Relaxed structures from a DFT study of the Zn vacancy at the perfect basal screw dislocation in ZnO (P63mc)

They can include metastable forms and reference structures, such as a clean host or a free molecule. Learned potentials proposed many of the starting structures, and made any amorphous part.

The defect in the dipole's cell (O288Zn287, charge -1, net moment 1 μB), relaxed in r2SCAN:
575
Lattice="16.8602 -15.5683 1.6174 16.7856 15.5684 -1.618 0 0 12.941" pbc="T T T"
O 23.576 7.435 -0.698
Zn 10.479 8.072 -0.639
O 12.348 7.462 -0.462
Zn 21.723 8.079 -0.501
O 21.718 10.066 -0.477
Zn 12.347 10.685 -0.467
O 21.711 4.889 -0.404
Zn 12.355 5.489 -0.398
O 17.956 7.487 -0.396
Zn 16.088 8.102 -0.384
O 16.089 10.079 -0.381
Zn 17.959 10.697 -0.383
Zn 21.715 2.908 -0.251
O 16.094 4.886 -0.309
Zn 17.964 5.509 -0.315
O 17.956 12.674 -0.3
Zn 16.084 13.294 -0.285
O 12.335 2.271 -0.19
O 17.961 2.301 -0.156
Zn 16.098 2.912 -0.141
O 16.152 -0.296 0.12
Zn 18.027 0.334 0.107
O 21.769 -0.296 0.162
Zn 12.388 0.31 0.187
Zn 23.625 0.331 0.237
O 3.933 2.276 0.211
Zn 30.11 2.917 0.186
Zn 16.151 -2.269 0.287
O 12.394 -2.912 0.373
Zn 21.773 -2.267 0.393
O 10.543 -0.312 0.407
O 26.352 2.243 0.411
Zn 7.71 2.853 0.464
Zn 10.536 -2.279 0.572
O 7.709 4.829 0.596
Zn 26.372 5.465 0.6
O 10.534 -5.511 0.666
Zn 23.624 -4.869 0.676
O 23.616 -2.905 0.656
Zn 24.515 8.076 0.913
O 27.352 -5.526 0.972
Zn 6.795 -4.877 0.951
O 6.787 -2.893 1.003
O 24.54 4.837 1
Zn 9.544 5.464 1.012
O 9.541 7.439 0.981
Zn 27.357 -2.281 1.076
Zn 24.55 2.845 1.102
O 20.765 7.489 1.118
Zn 20.772 10.687 1.138
Zn 4.924 -2.287 1.22
O 13.293 4.871 1.222
Zn 20.772 5.509 1.206
O 15.15 7.48 1.234
Zn 13.28 8.094 1.156
Zn 18.899 8.103 1.222
O 13.286 10.067 1.155
O 18.899 10.082 1.235
Zn 15.149 10.698 1.238
O 29.225 -2.915 1.26
O 27.429 -0.326 1.318
Zn 6.78 0.338 1.288
O 9.485 2.234 1.253
O 18.9 4.898 1.306
Zn 15.157 5.505 1.307
O 15.152 12.671 1.334
Zn 18.895 13.29 1.321
O 4.936 -0.311 1.435
O 20.756 2.297 1.375
Zn 13.284 2.903 1.429
O 32.963 -0.301 1.505
Zn 1.184 0.319 1.5
Zn 29.25 0.327 1.466
O 15.149 2.288 1.475
Zn 18.902 2.922 1.463
O 18.96 -0.289 1.731
Zn 15.202 0.319 1.731
O 15.196 -13.276 1.751
Zn 18.936 -12.655 1.755
O 13.339 -0.31 1.807
Zn 20.833 0.346 1.766
O 29.194 2.289 1.82
Zn 4.877 2.908 1.831
O 18.952 -10.683 1.92
Zn 15.21 -10.059 1.921
O 15.207 -2.894 1.905
Zn 18.958 -2.26 1.913
O 13.348 -10.681 2.011
Zn 20.817 -10.059 2.008
O 15.21 -8.083 1.998
Zn 18.953 -7.456 2.008
O 18.956 -5.482 2
Zn 15.211 -4.869 1.998
O 20.82 -2.885 2.019
Zn 13.337 -2.281 1.986
Zn 9.551 0.321 2.014
Zn 27.331 2.903 1.999
O 20.816 -8.088 2.113
Zn 13.338 -7.473 2.076
O 13.345 -5.496 2.091
Zn 20.827 -4.859 2.093
O 24.634 -0.273 2.057
O 6.707 2.238 2.054
O 9.576 -2.899 2.193
O 27.342 4.872 2.222
Zn 6.761 5.473 2.218
O 9.588 -8.116 2.261
Zn 24.549 -7.485 2.313
O 24.555 -5.512 2.299
Zn 9.59 -4.88 2.278
Zn 24.569 -2.228 2.255
O 23.574 7.463 2.534
O 7.736 -5.506 2.569
Zn 26.405 -4.871 2.583
Zn 7.744 -2.263 2.625
O 10.498 4.846 2.63
Zn 23.582 5.476 2.597
Zn 10.474 8.089 2.596
O 26.399 -2.904 2.689
Zn 21.717 8.095 2.735
O 3.977 -2.9 2.835
O 23.533 2.267 2.754
O 21.71 4.901 2.828
Zn 12.351 5.496 2.838
O 12.341 7.469 2.774
O 17.954 7.492 2.838
O 21.717 10.078 2.757
Zn 12.338 10.695 2.77
Zn 30.139 -2.274 2.884
O 7.793 -0.289 2.862
Zn 26.366 0.331 2.893
Zn 10.479 2.886 2.873
O 16.091 4.889 2.926
Zn 17.959 5.515 2.919
Zn 16.085 8.106 2.852
O 16.087 10.082 2.858
Zn 17.957 10.7 2.852
O 17.952 12.676 2.937
O 12.334 2.272 3.044
Zn 21.708 2.923 2.99
Zn 16.079 13.295 2.957
O 2.122 -0.305 3.119
O 30.174 -0.306 3.091
Zn 3.987 0.326 3.06
Zn 32.029 0.322 3.131
O 17.951 2.3 3.078
Zn 16.088 2.915 3.095
Zn 18.011 0.333 3.338
O 18.002 -13.282 3.372
Zn 16.137 -12.653 3.367
O 16.141 -0.297 3.353
O 21.757 -0.285 3.404
Zn 12.386 0.311 3.42
O 3.932 2.277 3.446
Zn 30.131 2.918 3.434
O 16.152 -10.681 3.538
Zn 18.017 -10.055 3.537
O 18.013 -2.885 3.532
Zn 16.144 -2.269 3.524
O 21.754 -10.689 3.625
Zn 12.408 -10.064 3.63
O 18.016 -8.082 3.626
Zn 16.147 -7.46 3.615
O 16.151 -5.485 3.618
Zn 18.021 -4.859 3.618
O 12.396 -2.907 3.607
Zn 21.761 -2.254 3.637
O 10.541 -0.311 3.641
Zn 23.601 0.373 3.586
O 26.33 2.261 3.607
O 12.4 -8.087 3.698
Zn 21.76 -7.462 3.729
O 21.761 -5.488 3.714
Zn 12.401 -4.882 3.707
Zn 7.711 2.854 3.698
Zn 10.536 -2.277 3.806
O 7.711 4.83 3.829
Zn 26.379 5.491 3.832
O 23.612 -8.119 3.933
Zn 10.531 -7.479 3.872
O 10.537 -5.497 3.9
Zn 23.622 -4.843 3.911
O 23.616 -2.872 3.885
Zn 24.519 8.098 4.147
O 27.34 -5.505 4.205
Zn 6.795 -4.867 4.185
O 6.787 -2.885 4.237
O 24.541 4.871 4.221
Zn 9.543 5.474 4.246
O 9.537 7.451 4.215
Zn 27.334 -2.254 4.311
Zn 24.545 2.89 4.327
Zn 20.763 5.517 4.44
O 20.761 7.496 4.35
Zn 13.275 8.102 4.392
O 13.277 10.076 4.39
Zn 20.771 10.694 4.374
O 29.197 -2.902 4.496
Zn 4.924 -2.283 4.454
O 27.354 -0.294 4.511
Zn 6.783 0.338 4.522
O 9.485 2.232 4.489
O 13.289 4.875 4.456
O 18.894 4.903 4.537
Zn 15.153 5.509 4.541
O 15.145 7.485 4.469
Zn 18.895 8.107 4.457
O 18.899 10.086 4.469
Zn 15.142 10.702 4.475
O 20.743 2.306 4.605
O 15.132 12.677 4.57
Zn 18.897 13.291 4.555
O 4.938 -0.308 4.668
Zn 1.177 0.318 4.741
Zn 29.195 0.323 4.695
O 15.142 2.29 4.71
Zn 13.277 2.907 4.665
Zn 18.89 2.927 4.698
O 32.955 -0.302 4.755
O 15.21 -13.277 4.99
Zn 18.934 -12.655 4.993
O 13.331 -0.309 5.042
O 18.944 -0.289 4.96
Zn 15.192 0.321 4.965
Zn 20.81 0.358 5.007
O 29.18 2.288 5.045
O 15.203 -2.895 5.142
Zn 4.877 2.907 5.066
O 13.356 -10.68 5.248
O 18.95 -10.683 5.156
Zn 15.219 -10.058 5.158
Zn 20.816 -10.058 5.242
O 15.212 -8.083 5.234
Zn 18.952 -7.457 5.244
O 18.956 -5.483 5.237
Zn 15.212 -4.869 5.235
Zn 13.334 -2.28 5.223
Zn 18.952 -2.26 5.152
Zn 27.324 2.91 5.21
O 20.815 -8.088 5.345
Zn 13.342 -7.469 5.315
O 13.345 -5.493 5.328
Zn 20.827 -4.854 5.334
O 20.815 -2.881 5.257
O 24.591 -0.254 5.268
Zn 9.553 0.318 5.252
O 6.707 2.238 5.288
O 9.578 -2.891 5.429
O 27.346 4.878 5.443
O 9.59 -8.095 5.493
Zn 24.545 -7.468 5.549
O 24.547 -5.493 5.535
Zn 9.594 -4.87 5.514
Zn 24.546 -2.214 5.511
Zn 6.761 5.469 5.45
O 7.738 -5.487 5.803
Zn 26.397 -4.851 5.82
Zn 23.57 5.512 5.818
O 23.568 7.494 5.76
Zn 10.47 8.1 5.831
O 26.382 -2.882 5.924
Zn 7.743 -2.264 5.863
O 23.525 2.281 5.941
O 10.498 4.846 5.862
O 12.336 7.473 6.008
Zn 21.708 8.104 5.971
O 21.714 10.086 5.993
Zn 12.329 10.701 6.008
O 3.979 -2.895 6.069
Zn 30.117 -2.268 6.123
O 7.794 -0.289 6.098
Zn 26.337 0.341 6.134
Zn 10.479 2.886 6.107
O 21.708 4.91 6.056
Zn 12.349 5.499 6.074
O 17.952 7.494 6.073
Zn 16.083 8.107 6.087
O 16.088 10.083 6.088
Zn 17.958 10.699 6.088
Zn 21.702 2.931 6.224
O 16.087 4.891 6.159
Zn 17.956 5.517 6.155
O 17.953 12.676 6.17
Zn 16.082 13.295 6.185
O 30.124 -0.299 6.327
Zn 3.991 0.325 6.295
O 12.334 2.271 6.282
O 17.939 2.302 6.308
Zn 16.078 2.919 6.33
O 2.127 -0.304 6.352
Zn 31.99 0.317 6.369
O 18.001 -13.283 6.611
Zn 16.135 -12.657 6.615
O 16.125 -0.299 6.585
O 21.754 -0.276 6.619
Zn 17.992 0.336 6.566
Zn 12.388 0.31 6.66
O 3.934 2.276 6.682
Zn 30.103 2.907 6.675
O 16.149 -10.684 6.78
Zn 18.015 -10.059 6.775
O 12.396 -2.906 6.846
O 18.008 -2.89 6.768
Zn 16.143 -2.27 6.76
O 26.33 2.278 6.81
O 21.753 -10.691 6.858
Zn 12.414 -10.063 6.865
O 12.402 -8.086 6.933
O 18.013 -8.086 6.861
Zn 16.146 -7.462 6.854
O 16.149 -5.488 6.855
O 21.766 -5.496 6.945
Zn 12.403 -4.88 6.946
Zn 18.02 -4.861 6.855
Zn 21.752 -2.243 6.882
O 10.543 -0.313 6.88
Zn 23.577 0.425 6.854
Zn 7.71 2.85 6.932
Zn 21.761 -7.467 6.961
Zn 10.536 -2.279 7.047
Zn 10.535 -7.47 7.11
O 10.538 -5.49 7.136
O 23.609 -2.855 7.14
O 7.71 4.826 7.063
Zn 26.404 5.501 7.065
O 23.613 -8.124 7.163
Zn 23.618 -4.825 7.155
O 27.33 -5.493 7.44
Zn 6.797 -4.874 7.429
O 24.555 4.945 7.419
O 9.537 7.442 7.444
Zn 24.513 8.062 7.401
O 6.789 -2.889 7.475
Zn 24.567 2.964 7.484
Zn 9.543 5.467 7.479
Zn 27.305 -2.24 7.562
O 20.761 7.494 7.584
Zn 13.278 8.1 7.624
O 13.283 10.073 7.615
Zn 20.772 10.688 7.617
O 29.172 -2.895 7.736
Zn 4.925 -2.287 7.692
O 9.485 2.231 7.724
O 13.292 4.873 7.689
Zn 20.765 5.513 7.678
O 15.147 7.482 7.704
Zn 18.896 8.104 7.694
O 18.898 10.083 7.705
Zn 15.147 10.699 7.709
O 27.294 -0.286 7.763
Zn 6.784 0.336 7.759
O 20.723 2.293 7.816
O 18.89 4.901 7.769
Zn 15.156 5.507 7.781
O 15.145 12.673 7.799
Zn 18.897 13.29 7.789
O 4.939 -0.311 7.905
Zn 29.139 0.315 7.95
Zn 13.282 2.905 7.901
Zn 18.882 2.924 7.929
O 32.96 -0.301 7.971
Zn 1.179 0.319 7.97
O 15.146 2.289 7.951
O 15.188 -13.281 8.227
Zn 18.936 -12.656 8.229
O 18.914 -0.295 8.176
Zn 15.203 0.319 8.21
Zn 20.797 0.345 8.233
O 13.338 -0.309 8.282
O 29.15 2.281 8.287
Zn 4.878 2.905 8.302
O 18.95 -10.685 8.392
Zn 15.207 -10.063 8.397
O 15.205 -2.895 8.382
Zn 18.964 -2.261 8.384
O 24.615 -0.233 8.412
O 13.344 -10.689 8.489
Zn 20.816 -10.062 8.476
O 15.208 -8.087 8.471
Zn 18.95 -7.465 8.48
O 18.949 -5.494 8.473
Zn 15.211 -4.87 8.472
O 20.809 -2.918 8.479
Zn 13.336 -2.28 8.462
Zn 9.552 0.318 8.488
O 6.708 2.236 8.525
Zn 27.275 2.863 8.474
O 20.815 -8.092 8.578
Zn 13.337 -7.474 8.557
O 13.344 -5.497 8.566
Zn 20.824 -4.875 8.564
O 9.599 -8.086 8.728
O 9.576 -2.902 8.667
O 27.324 4.844 8.69
Zn 6.762 5.464 8.685
Zn 24.546 -7.479 8.779
O 24.546 -5.507 8.763
Zn 9.588 -4.885 8.756
Zn 24.5 -2.133 8.791
O 7.735 -5.511 9.045
O 23.545 2.48 9.031
O 23.571 7.427 9.009
Zn 26.383 -4.837 9.056
Zn 7.744 -2.267 9.101
O 10.499 4.844 9.096
Zn 23.58 5.406 9.083
Zn 10.476 8.085 9.056
O 26.342 -2.866 9.17
O 12.342 7.466 9.241
Zn 21.723 8.074 9.207
O 21.717 10.063 9.229
Zn 12.338 10.694 9.237
O 3.979 -2.9 9.307
Zn 30.132 -2.269 9.347
O 7.794 -0.292 9.335
Zn 10.48 2.884 9.342
O 21.685 4.895 9.292
Zn 12.352 5.493 9.308
O 17.956 7.488 9.311
Zn 16.087 8.103 9.323
O 16.089 10.079 9.324
Zn 17.959 10.698 9.325
Zn 21.721 2.882 9.427
O 16.095 4.885 9.395
Zn 17.965 5.51 9.395
O 17.956 12.674 9.405
Zn 16.084 13.295 9.418
O 30.161 -0.301 9.524
Zn 3.991 0.324 9.53
Zn 26.176 0.325 9.481
O 12.335 2.27 9.517
O 2.126 -0.305 9.584
Zn 32.015 0.323 9.588
O 17.956 2.293 9.554
Zn 16.095 2.911 9.568
O 17.996 -13.282 9.845
Zn 16.13 -12.657 9.842
O 21.601 -0.356 9.807
O 16.148 -0.297 9.828
Zn 18.028 0.322 9.819
Zn 12.388 0.309 9.896
O 3.933 2.275 9.917
Zn 30.098 2.911 9.9
O 16.147 -10.685 10.013
Zn 18.013 -10.061 10.01
O 18.018 -2.883 10.008
Zn 16.15 -2.269 9.996
O 21.753 -10.693 10.094
Zn 12.387 -10.08 10.106
O 18.013 -8.088 10.099
Zn 16.147 -7.462 10.088
O 16.152 -5.487 10.09
Zn 18.022 -4.856 10.089
O 12.395 -2.91 10.081
Zn 21.767 -2.231 10.101
O 10.543 -0.315 10.115
O 26.296 2.244 10.092
O 12.395 -8.1 10.171
Zn 21.759 -7.479 10.197
O 21.759 -5.508 10.184
Zn 12.398 -4.885 10.182
Zn 7.711 2.851 10.168
Zn 10.535 -2.281 10.28
O 7.711 4.827 10.3
Zn 26.34 5.433 10.308
O 23.613 -8.129 10.397
Zn 10.526 -7.488 10.362
O 10.536 -5.504 10.378
Zn 23.616 -4.859 10.381
O 23.604 -2.894 10.365
Zn 24.51 8.058 10.621
O 27.343 -5.511 10.65
Zn 6.794 -4.88 10.661
O 6.787 -2.895 10.71
Zn 24.43 2.7 10.728
O 24.525 4.787 10.704
Zn 9.545 5.465 10.714
O 9.544 7.442 10.68
Zn 27.339 -2.247 10.785
O 20.764 7.483 10.825
Zn 20.774 10.682 10.846
Zn 4.925 -2.288 10.927
O 27.401 -0.298 10.938
O 13.294 4.87 10.924
Zn 20.774 5.498 10.914
O 15.151 7.478 10.939
Zn 13.281 8.093 10.859
Zn 18.902 8.099 10.929
O 13.285 10.065 10.851
O 18.9 10.079 10.94
Zn 15.147 10.699 10.943
O 29.207 -2.908 10.96
Zn 6.782 0.337 10.994
O 9.486 2.231 10.959
O 18.898 4.892 11.012
Zn 15.159 5.503 11.013
O 15.151 12.672 11.035
Zn 18.898 13.287 11.025
O 4.939 -0.311 11.14
Zn 29.216 0.334 11.148
O 20.771 2.303 11.065
Zn 13.285 2.902 11.135
O 32.963 -0.3 11.203
Zn 1.183 0.319 11.205
O 15.15 2.287 11.185
Zn 18.915 2.912 11.164
O 18.971 -0.278 11.443
Zn 15.206 0.318 11.442
Zn 20.891 0.339 11.432
O 15.186 -13.276 11.459
Zn 18.935 -12.657 11.462
O 13.341 -0.31 11.516
O 29.156 2.295 11.521
Zn 4.878 2.906 11.537
O 18.95 -10.686 11.627
Zn 15.206 -10.062 11.629
O 15.206 -2.895 11.615
Zn 18.973 -2.247 11.617
O 13.344 -10.687 11.72
Zn 20.816 -10.064 11.713
O 15.209 -8.086 11.706
Zn 18.952 -7.461 11.714
O 18.954 -5.489 11.706
Zn 15.21 -4.87 11.706
O 20.824 -2.9 11.726
Zn 13.337 -2.282 11.695
Zn 9.551 0.318 11.721
Zn 27.268 2.879 11.701
O 20.814 -8.094 11.817
Zn 13.336 -7.478 11.787
O 13.345 -5.5 11.799
Zn 20.826 -4.867 11.797
O 6.708 2.237 11.76
O 9.575 -2.902 11.902
O 24.832 -0.369 11.901
O 27.328 4.853 11.927
Zn 6.762 5.467 11.922
O 9.583 -8.136 11.966
Zn 24.549 -7.49 12.014
O 24.556 -5.517 11.997
Zn 9.585 -4.883 11.99
Zn 24.595 -2.258 11.979
O 7.734 -5.519 12.277
Zn 26.416 -4.897 12.288
Zn 7.743 -2.265 12.334
O 10.499 4.845 12.333
Zn 23.595 5.434 12.299
O 26.441 -2.945 12.399
O 3.979 -2.905 12.541
O 23.538 2.246 12.461
Zn 30.137 -2.271 12.579
O 7.793 -0.291 12.57
Zn 10.48 2.884 12.577
Zn 26.454 0.29 12.662
O 2.126 -0.306 12.82
O 30.168 -0.3 12.766
Zn 3.99 0.325 12.765
Zn 32.025 0.323 12.826
O 17.998 -13.283 13.079
Zn 16.132 -12.654 13.073
O 16.149 -10.682 13.245
Zn 18.014 -10.057 13.244
O 18.02 -2.883 13.235
O 21.754 -10.691 13.331
Zn 12.388 -10.077 13.335
O 18.015 -8.084 13.334
Zn 16.147 -7.461 13.321
O 16.153 -5.486 13.324
Zn 18.022 -4.856 13.321
O 12.394 -8.096 13.404
Zn 21.759 -7.473 13.433
O 21.759 -5.501 13.419
Zn 12.396 -4.888 13.413
O 23.614 -8.125 13.636
Zn 10.521 -7.496 13.579
